Simulation summary

We ran r²SCAN+rVV10 on the (100) surface of Ba2MgBiSb (Cmc21) (ending in Ba2MgBiSb over Ba2MgBiSb, from the bulk band edges) and found that its ionization potential is 3.8 eV.
We ran HSE06 on the (10-2) surface of CuNa₂F₄ (P2₁/c, No. 14) (Na termination above F, from the bulk band edges) and found that its ionization potential is 7.1 eV.
We ran HSE06 on the (100) surface of MgZn3O4 (Pmn21) (ending in MgZnO2 over Zn2O2, from the bulk band edges) and found that its ionization potential is 6.6 eV.
We ran HSE06 on the (101) surface of Al₄CON₂ (I-42m, No. 121) (half a plane of O termination above Al, from the bulk band edges) and found that its ionization potential is 5.9 eV.
We ran r²SCAN+U+rVV10 on the (100) surface of MnCs₂Br₄ (Pnma, No. 62) (Cs termination above 2 Br, Br, Mn and Cs, from the bulk band edges) and found that its ionization potential is 6.1 eV.
When the (110) surface of CsSH (I4/m) (ending in half a plane of Cs2S2 over H, from the bulk band edges) is calculated with HSE06, the ionization potential is 5.2 eV.
We ran r2SCAN on the (10-11) surface of SrZn2N2 (P-3m1) (ending in Zn over N, from the bulk band edges) and found that its ionization potential is 3.0 eV.
When the (11-20) surface of BaGe₇P₁₂ (R-3, No. 148) (half a plane of BaGe termination above P, from the bulk band edges) is calculated with HSE06, the ionization potential is 4.8 eV.